First-principles data

formula  symmetry  theory  result
BaCe₂O₄  Pnma, #62  r2SCAN+U  2p orbital population per O atom (occupied states) 4.9; occupied O 2p band center relative to the valence band maximum -4.15 eV
La₆Zn₅Sn  Cmmm, #65  r2SCAN meta-GGA  5d orbital population per La atom (occupied states) 2.6; mean energy of the filled lanthanum 5d states measured from the Fermi level -1.56 eV; 4f orbital population per La atom (occupied states) 0.2; mean energy of the filled lanthanum 4f states measured from the Fermi level -0.93 eV; 3d orbital population per Zn atom (occupied states) 9.9; mean energy of the filled zinc 3d states measured from the Fermi level -7.12 eV
C4H8Cl4O2Te  Cmcm  r2SCAN+rVV10  2p orbital population per C atom (occupied states) 2.7; occupied C 2p band center relative to the valence band maximum -5.23 eV; 1s orbital population per H atom (occupied states) 0.7; occupied H 1s band center relative to the valence band maximum -5.10 eV; 2p orbital population per O atom (occupied states) 4.5; occupied O 2p band center relative to the valence band maximum -4.14 eV
SrMgAu2Ge2  P-3m1  r2SCAN meta-GGA  5d orbital population per Au atom (occupied states) 9.7; mean energy of the filled gold 5d states measured from the Fermi level -5.31 eV; 4s orbital population per Ge atom (occupied states) 1.7; mean energy of the filled germanium 4s states measured from the Fermi level -8.76 eV; 4p orbital population per Ge atom (occupied states) 3.6; mean energy of the filled germanium 4p states measured from the Fermi level -3.04 eV
Cs₃Cr₂H₉  P6₃/mmc, #194  r2SCAN meta-GGA  5p orbital population per Cs atom (occupied states) 6.0; occupied Cs 5p band center relative to the valence band maximum -7.36 eV; 3d orbital population per Cr atom (occupied states) 4.8; occupied Cr 3d band center relative to the valence band maximum -0.70 eV; 1s orbital population per H atom (occupied states) 1.4; occupied H 1s band center relative to the valence band maximum -1.54 eV
Ba₂NiAs₃  Fmmm, #69  r2SCAN+rVV10  4p orbital population per As atom (occupied states) 4.1; mean energy of the filled arsenic 4p states measured from the Fermi level -2.65 eV
Mg₄IrPdGe₂  P6̄m2, #187  r2SCAN meta-GGA  5d orbital population per Ir atom (occupied states) 8.4; mean energy of the filled iridium 5d states measured from the Fermi level -3.01 eV; 4d orbital population per Pd atom (occupied states) 9.5; mean energy of the filled palladium 4d states measured from the Fermi level -4.09 eV; 4s orbital population per Ge atom (occupied states) 1.6; mean energy of the filled germanium 4s states measured from the Fermi level -9.28 eV
TiMoGe4  Cmmm  r2SCAN meta-GGA  4p orbital population per Ge atom (occupied states) 2.7; mean energy of the filled germanium 4p states measured from the Fermi level -3.68 eV
Ti₃TcZn₂  P4/mmm, #123  r2SCAN meta-GGA  3d orbital population per Ti atom (occupied states) 3.0; mean energy of the filled titanium 3d states measured from the Fermi level -1.67 eV; 4d orbital population per Tc atom (occupied states) 6.3; mean energy of the filled technetium 4d states measured from the Fermi level -2.31 eV; 3d orbital population per Zn atom (occupied states) 9.9; mean energy of the filled zinc 3d states measured from the Fermi level -7.25 eV
VPd3Au12  P4/mmm  r2SCAN meta-GGA  3d orbital population per V atom (occupied states) 3.8; mean energy of the filled vanadium 3d states measured from the Fermi level -1.35 eV; 4d orbital population per Pd atom (occupied states) 9.5; mean energy of the filled palladium 4d states measured from the Fermi level -2.02 eV; 5d orbital population per Au atom (occupied states) 9.7; mean energy of the filled gold 5d states measured from the Fermi level -4.30 eV
GaSnBiTe  R3m, #160  r2SCAN+rVV10  6s orbital population per Bi atom (occupied states) 1.8; mean energy of the filled bismuth 6s states measured from the Fermi level -10.78 eV; 6p orbital population per Bi atom (occupied states) 3.2; mean energy of the filled bismuth 6p states measured from the Fermi level -2.50 eV; 5s orbital population per Te atom (occupied states) 1.7; mean energy of the filled tellurium 5s states measured from the Fermi level -11.89 eV
La₁₂Co₅Zn  Immm, #71  r2SCAN meta-GGA  3d orbital population per Zn atom (occupied states) 10; mean energy of the filled zinc 3d states measured from the Fermi level -6.90 eV
ordered Rb₀.₅K₀.₅CoBr₃  C2/c, #15  r2SCAN+U+rVV10  4p orbital population per Rb atom (occupied states) 6.0; occupied Rb 4p band center relative to the valence band maximum -9.27 eV; 3p orbital population per K atom (occupied states) 6.0; occupied K 3p band center relative to the valence band maximum -11.61 eV; 3d orbital population per Co atom (occupied states) 7.3; occupied Co 3d band center relative to the valence band maximum -3.20 eV
Gd3CuO6  P-1  r2SCAN meta-GGA  5d orbital population per Gd atom (occupied states) 1.2; occupied Gd 5d band center relative to the valence band maximum -2.56 eV; 4f orbital population per Gd atom (occupied states) 7.1; occupied Gd 4f band center relative to the valence band maximum -2.27 eV; 3d orbital population per Cu atom (occupied states) 9.0; occupied Cu 3d band center relative to the valence band maximum -3.10 eV
MgPdPt₂B  P4/mmm, #123  r2SCAN meta-GGA  4d orbital population per Pd atom (occupied states) 9.4; mean energy of the filled palladium 4d states measured from the Fermi level -3.41 eV; 5d orbital population per Pt atom (occupied states) 9.0; mean energy of the filled platinum 5d states measured from the Fermi level -4.03 eV; 2p orbital population per B atom (occupied states) 2.6; mean energy of the filled boron 2p states measured from the Fermi level -5.68 eV
YRhPtSi2  P4/nmm  r2SCAN meta-GGA  3p orbital population per Si atom (occupied states) 2.8; mean energy of the filled silicon 3p states measured from the Fermi level -4.23 eV
CsAg₂Cl₃  Immm, #71  r2SCAN+rVV10  5p orbital population per Cs atom (occupied states) 6.0; occupied Cs 5p band center relative to the valence band maximum -7.72 eV; 4d orbital population per Ag atom (occupied states) 9.9; occupied Ag 4d band center relative to the valence band maximum -2.31 eV; 3p orbital population per Cl atom (occupied states) 5.7; occupied Cl 3p band center relative to the valence band maximum -3.11 eV
PaNI  R3̄m, #166  r2SCAN+rVV10  6d orbital population per Pa atom (occupied states) 2.0; occupied Pa 6d band center relative to the valence band maximum -4.17 eV; 5f orbital population per Pa atom (occupied states) 1.6; occupied Pa 5f band center relative to the valence band maximum -1.88 eV; 2p orbital population per N atom (occupied states) 3.7; occupied N 2p band center relative to the valence band maximum -3.98 eV
MgGaAlGe  Pm, #6  r2SCAN meta-GGA  4s orbital population per Ga atom (occupied states) 1.2; mean energy of the filled gallium 4s states measured from the Fermi level -6.13 eV; 4p orbital population per Ga atom (occupied states) 2.3; mean energy of the filled gallium 4p states measured from the Fermi level -3.93 eV; 3p orbital population per Al atom (occupied states) 2.0; mean energy of the filled aluminum 3p states measured from the Fermi level -4.50 eV
NbPtB  Cmcm  r2SCAN meta-GGA  4d orbital population per Nb atom (occupied states) 4.1; mean energy of the filled niobium 4d states measured from the Fermi level -3.48 eV; 5d orbital population per Pt atom (occupied states) 8.9; mean energy of the filled platinum 5d states measured from the Fermi level -3.75 eV; 2p orbital population per B atom (occupied states) 2.5; mean energy of the filled boron 2p states measured from the Fermi level -4.93 eV
TaFeCoZn  F-43m  r2SCAN meta-GGA  3d orbital population per Zn atom (occupied states) 9.9; mean energy of the filled zinc 3d states measured from the Fermi level -7.10 eV
Ba₃NiGe₂O₈  P3̄m1, #164  r2SCAN+U  5p orbital population per Ba atom (occupied states) 5.9; occupied Ba 5p band center relative to the valence band maximum -10.22 eV; 3d orbital population per Ni atom (occupied states) 8.2; occupied Ni 3d band center relative to the valence band maximum -2.54 eV; 4s orbital population per Ge atom (occupied states) 0.5; occupied Ge 4s band center relative to the valence band maximum -6.37 eV
Au₇In₂SnSb₂  C2/m, #12  r2SCAN meta-GGA  5p orbital population per Sb atom (occupied states) 3.3; mean energy of the filled antimony 5p states measured from the Fermi level -3.32 eV
Ba₂Rh₃Ir₂B₄  Fmmm, #69  r2SCAN meta-GGA  5p orbital population per Ba atom (occupied states) 5.9; mean energy of the filled barium 5p states measured from the Fermi level -13.01 eV; 4d orbital population per Rh atom (occupied states) 8.3; mean energy of the filled rhodium 4d states measured from the Fermi level -2.58 eV; 5d orbital population per Ir atom (occupied states) 7.9; mean energy of the filled iridium 5d states measured from the Fermi level -3.55 eV
HgScPuO₆  P3̄1c, #163  r2SCAN meta-GGA  5d orbital population per Hg atom (occupied states) 9.9; occupied Hg 5d band center relative to the valence band maximum -4.80 eV; 3d orbital population per Sc atom (occupied states) 1.1; occupied Sc 3d band center relative to the valence band maximum -2.51 eV; 6d orbital population per Pu atom (occupied states) 1.6; occupied Pu 6d band center relative to the valence band maximum -3.59 eV
C₁₈H₁₁F₅  P1̄, #2  r2SCAN+rVV10  2p orbital population per C atom (occupied states) 2.6; occupied C 2p band center relative to the valence band maximum -5.43 eV; 1s orbital population per H atom (occupied states) 0.7; occupied H 1s band center relative to the valence band maximum -6.18 eV; 2p orbital population per F atom (occupied states) 5.0; occupied F 2p band center relative to the valence band maximum -7.10 eV
Fe4AlGe  Pmc21  r2SCAN meta-GGA  3d orbital population per Fe atom (occupied states) 6.8; mean energy of the filled iron 3d states measured from the Fermi level -2.77 eV; 3p orbital population per Al atom (occupied states) 2.6; mean energy of the filled aluminum 3p states measured from the Fermi level -4.02 eV; 4s orbital population per Ge atom (occupied states) 1.4; mean energy of the filled germanium 4s states measured from the Fermi level -9.98 eV
Ti3NiSi3  C2/m  r2SCAN meta-GGA  3d orbital population per Ti atom (occupied states) 3.0; mean energy of the filled titanium 3d states measured from the Fermi level -1.91 eV; 3d orbital population per Ni atom (occupied states) 8.9; mean energy of the filled nickel 3d states measured from the Fermi level -2.74 eV; 3p orbital population per Si atom (occupied states) 3.1; mean energy of the filled silicon 3p states measured from the Fermi level -3.85 eV
Cs₂NaSc₃F₁₂  R3̄m, #166  r2SCAN meta-GGA  5p orbital population per Cs atom (occupied states) 6.0; occupied Cs 5p band center relative to the valence band maximum -4.58 eV; 3d orbital population per Sc atom (occupied states) 1.0; occupied Sc 3d band center relative to the valence band maximum -2.16 eV; 2p orbital population per F atom (occupied states) 5.6; occupied F 2p band center relative to the valence band maximum -1.28 eV
ordered Mg₀.₅Zn₀.₅RhGa  P3̄m1, #164  r2SCAN meta-GGA  4p orbital population per Ga atom (occupied states) 2.6; mean energy of the filled gallium 4p states measured from the Fermi level -3.78 eV
LiRhZnSn  F4̄3m, #216  r2SCAN meta-GGA  5p orbital population per Sn atom (occupied states) 3.3; mean energy of the filled tin 5p states measured from the Fermi level -3.47 eV
Sc₂Ag₄In  R3̄m, #166  r2SCAN meta-GGA  5p orbital population per In atom (occupied states) 2.9; mean energy of the filled indium 5p states measured from the Fermi level -2.40 eV